Simulation summary

| Formula | Space group | Case | Method | Remark | Result |
|---|---|---|---|---|---|
| H-covered InN(0001)-2×2 with N adatoms | - | reaction GeH4(g) + H* → GeH3* + H2(g) (exchange with a surface group; the molecule's H atom bonds to the surface group's H atom, and the rest of the molecule stays on the surface) at a surface N adatom, 1.30 nm² cell | RPBE//r2SCAN+rVV10 | not checked against measurements | adsorption energy of the reactant before it reacts (negative values mean binding) 0.21 eV; E(separated products) − E(separated reactants) 0.26 eV; pre-desorption reaction energy, from separated reactants to adsorbed products 0.31 eV; E_des of the gaseous product -0.06 eV |
| 4H-CSi | - | As-H pair (As_Si–Hᵢ), h configuration on the Si sublattice, M(q = +2) = 0 μ_B, M(q = +1) = 1 μ_B, with the q = +1 state metastable | HISS | one charge is never the lowest (negative U); the pair isn't bound at some charges; from an extrapolated curve; such values missed their lab check | Franck–Condon energy EFC in final charge state +1, from the ground-state geometry of initial charge state +2 1.52 eV |
| reaction SiH3N(CH3)2* → N(CH3)2* + SiH3* on Ni-terminated δ-Ni2Si(100) (axes b < a < c) precovered with 2.9 CH2CHCH2 per nm² | - | lateral cell area: 1.05 nm² | harmonic transition-state theory on rev-vdW-DF2 | this method missed its lab check on clean surfaces' barriers; the layer rearranges into a higher form than its reference, and a lower one may exist; it may split as it lands; the barrier may be too high, as the path starts above the reactants' lowest state; may be too fast, as any rise to the separated fragments isn't counted | 200 °C forward rate constant, log10(k/s⁻¹) 1.3; 300 °C forward rate constant, log10(k/s⁻¹) 3.2; 400 °C forward rate constant, log10(k/s⁻¹) 4.4 |
| Al₂O₃/4H-SiC(0001) interface | - | O atom (bonded to 1 C at 1.44 Å and 1 Al at 1.75 Å with an angle of 138°; 2.4 Å from the defect's centre; 0.5 Å into the amorphous Al2O3 from the interface at the C face (000-1) of 4H-SiC) at an O vacancy (charge -1; spin moment 1 μB; 1.8 Å into the amorphous Al2O3 from the interface at the C face (000-1) of 4H-SiC) in a stack | r2SCAN ΔSCF on HSE06 geometries | atoms' shifts narrowly missed their lab check; one small model of the interface; the mean of any spin-split line | O 1s core-level shift relative to the same atom in the defect-free structure -0.33 eV |
| α-Al₂O₃ | R3̄c, rhombohedral | Mg-N pair (Mg_Al–N_O), charge +1, spin 1/2, about C1 symmetry, nucleus: Al with 6 O at 1.83 to 1.98 Å, 2.84 Å from the atom with the most spin | HSE06 | - | quadrupole coupling constant CQ(²⁷Al) 4.94 MHz; EFG asymmetry parameter η 0.60; spin density integrated over the atom's Voronoi cell 0.009 electrons; s-projected spin magnetization within the atom's PAW sphere 0.002 electrons; Np↑ − Np↓ in the atom's PAW sphere 0.004 electrons; integrated d spin density inside the atomic PAW sphere 0.002 electrons |
| Al₂Sc | Fd3̄m, cubic | N-vacancy pair (Nᵢ–V_Sc), in a hole beside the vacant site | LAK + defect scattering theory | not checked against measurements | Δρ0/c in the dilute limit 45.4 μΩ cm per at.% |
| ferroelectric orthorhombic HfO₂ | - | O-O pair (Oᵢ–Oᵢ), charge -1, spin 1/2, about C1 symmetry, nucleus: O with 3 Hf at 2.03 to 2.29 Å, 4.03 Å from the atom with the most spin | r2SCAN on HSE06 geometries | this charge is never the stable one; the electron may be partly the host's own; in a test radical the isotropic part was over 25% off the all-electron value | a_iso(¹⁷O) -6.07 MHz; axial component of the ¹⁷O hyperfine tensor, (A∥ − A_iso)/2 -5.70 MHz |
| monoclinic ZrO2 | P21/c | Al on Zr's site next to Ga on Zr's site, charge -1, spin 1/2, about C1 symmetry, nucleus: Zr with 7 O at 2.05 to 2.35 Å, 4.89 Å from the atom with the most spin | PBEsol on HSE06 geometries | this charge is never the stable one; the isotropic part is numerically unsure by about 3 MHz; the isotropic part lacks core polarization | ⁹¹Zr isotropic hyperfine coupling constant -2.77 MHz |
| WBr5(ads) → WBr4(ads) + Br(ads) on WSi2(112) (tetragonal, Si termination, I precoverage 5.6 nm⁻²) | - | 1.24 nm² cell | RPBE//rev-vdW-DF2 | the surface itself rearranges; the layer has a lower arrangement that the search missed; the layer rearranges into a higher form than its reference, and a lower one may exist; may include a further rebuilding of the surface; the reactant is unbound in this method, so this means little | transition-state energy relative to the adsorbed reactant 1.49 eV |
| amorphous GeSe | - | reaction Ge-Ge + NH3 → Ge-NH2 + H-Ge of one molecule with one Ge-Ge bond, at one 2.6 Å bond picked as typical, with the attacked Ge bonded to 3 Se and 1 Ge, and the leaving Ge to 2 Se and 1 Ge at angles of 94° and 103° to the bond | rev-vdW-DF2 on r2SCAN+rVV10 geometries | not checked against measurements; a learned potential made the glass; other bonds change too | pre-reaction complex (PRC) formation energy from the free gas molecule and the empty glass host 0.37 eV |
| CO adsorbed on amorphous Ta2O5 with 4.7 OH per nm² | - | coverage 0.79 per nm², intact | ωB97M-V//r2SCAN+rVV10 | not checked against measurements; one small patch, and a learned potential made the glass; the surface is metastable, as it has a lower form | binding energy to the surface (negative if bound) -0.35 eV |
| gaseous Fe(PF3)3 | - | name: tris(trifluorophosphine)iron | G0W0@ωB97X-D3(BJ)//ωB97X-D3(BJ) | not checked against measurements | ionization energy of occupied level 1, counted from the highest, degenerate levels grouped 8.2 eV; ionization energy of occupied level 2, counted from the highest, degenerate levels grouped 8.7 eV; ionization energy of occupied level 3, counted from the highest, degenerate levels grouped 9.5 eV; ionization energy of occupied level 4, counted from the highest, degenerate levels grouped 12.6 eV; ionization energy of occupied level 5, counted from the highest, degenerate levels grouped 12.9 eV; ionization energy of occupied level 6, counted from the highest, degenerate levels grouped 14.4 eV |
| Si₀.₅Ge₀.₅(100)-(2×1) with the dangling bond of every dimer atom saturated by one H | - | N atom (in C4H13N2Si; bonded to 2 C and Si; one of 2 alike) of the adsorbed product of the step Si-H* + SiH(NMe2)3 → Si-SiH(NMe2)2* + HNMe2, θ = 0.82 nm⁻² | r2SCAN ΔSCF on r2SCAN+rVV10 geometries | its lab check passed, but had no case like this; one random arrangement of the alloy; the product may have lower forms | N 1s core-level binding energy (CLBE, from the surface's pre-adsorption vacuum level, aligned to one measured peak) 402.87 eV |
| otherwise H-passivated Ge(001)-(2×1) surface | - | band of the symmetric stretch of H bonded to B and Ge (mixed with the antisymmetric stretch of H bonded to B and Ge; one mode per cell) at the reacting site after the step B2H6(g) → BH3* + BH3(g) (at the two atoms of one dimer (bare Ge and bare Ge)), A_cell = 2.6 nm² | r2SCAN+rVV10 | not checked against measurements; the product may have lower forms | infrared band strength per cell for out-of-plane polarisation 8.0 km/mol |
| Si(100)-2×1 saturated with one OH and one H per dimer (OH groups aligned on one side of the row) | - | band of the Si-O stretch of O bonded to Hf and Si (mixed with the Hf-O stretch of O bonded to Hf and Si; one mode per cell) at the reacting site before the step O-H* + O-HfCl3* → (O)2HfCl2* + HCl (earlier: HfCl4 binds at O-H and loses Cl as HCl), A_cell = 1.2 nm² | PBEsol | not checked against measurements | infrared band strength per cell for out-of-plane polarisation 61 km/mol |
| amorphous In₂O₃ | - | O atom (neighbours In at 2.13 Å (which has 6 O), In at 2.17 Å (6 O), In at 2.21 Å (5 O), In at 2.31 Å (6 O); 2.37 Å from the defect) at an O vacancy holding one H (charge +1; as H on metal; the missing O was bonded to 4 In; nearest metals In at 2.0 Å, In at 2.4 Å, In at 2.5 Å, In at 2.6 Å and In at 3.4 Å) | r2SCAN ΔSCF | not checked against measurements; a learned potential made the glass; without the cell's charged background, about 0.2 eV higher per unit of positive charge | O 1s chemical shift in binding energy, referenced to the average of all O sites in the defect-free film 0.08 eV |